1. clean RuAl(110), surface Ru atom (bonded to 6 Al and 4 Ru, and to N of the adsorbate; 0.2 Å above the adsorbate-free surface's top heavy atom; one of 2 alike) beside intact adsorbed Zr(NMe2)4, adsorbate coverage of 1.00 per nm²: PBEsol ΔSCF on r²SCAN+rVV10 geometries (remark: its lab check passed, but had no case like this) XPS chemical shift of Ru 3d5/2 from the substrate component 0.30 eV